First-principles data

B_Si at the (103)[010] symmetric tilt grain boundary in C11b WSi2, 1 solute atom per 1.00 nm² by DFT-r2SCAN (remark: not checked against measurements) => ΔE_seg,surf vs substitutional site in bulk WSi2, most stable site on either fracture surface, negative if bound -0.55 eV